{"formula": "CaPd5Sc4", "sg": "P4/mmm, #123", "case": "(110) surface, film 4.7 angstroms in thickness", "xc": "DFT-LDA", "density of states within about 0.2 eV of the Fermi level [states/eV per atom]": 0.654}